Computed values

At the DFT-r2SCAN level, HO$_{3}$PTl (P2$_{1}$/c, No. 14) shows a highest polar longitudinal optical phonon frequency of 2760 cm⁻¹.
At the DFT-r2SCAN level, HfMg$_{2}$O$_{4}$ (Fd$\bar{3}$m, No. 227) shows an E$_{hull}$ of 78 meV/atom, a cohesive energy of 6.27 eV per atom, a volumetric mass density of 6.07 g/cm³ and a ΔH$_{f}$ (incl. SOC) of -3.250 eV per atom.